Computed values

RbB2NbO6 in #148 | N12 (remark: doubtful) | mh* (harmonic average over directions) 2.076 m0
PdIn2F6 in Fm-3m | LDA | frequency of the lowest Γ-point optical mode (negative values denote imaginary frequencies) 41.05 cm⁻¹